Calculated properties

1. ZnH2CdO2Cl2 [P3m1]: BEEF-vdW hole eff. mass (directional harmonic avg.) 1.522 m_e
2. CdSn4S2Se3 [R3m]: r²SCAN hole eff. mass (directional harmonic avg.) 0.494 m_e